DFT results

CsN2H5S2O6 (#19)
functional: DFT-HSE06
computed minimum direct energy gap: 7.09 eV
computed band gap with SOC: 7.09 eV